DFT results

Q: What does r2SCAN give for SrZn2AlGe (I4mm)?
A: The mean Bader charge (Sr) is 1.35 e, the mean Bader charge (Zn) is -0.39 e, the mean Bader charge (Al) is 0.75 e and the mean Bader charge (Ge) is -1.33 e.

Q: What does r2SCAN give for Sc₄Rh₃Pd (P4/mmm, no. 123)?
A: The mean Bader charge (Sc) is 1.58 e, the mean Bader charge (Rh) is -1.62 e and the mean Bader charge (Pd) is -1.47 e.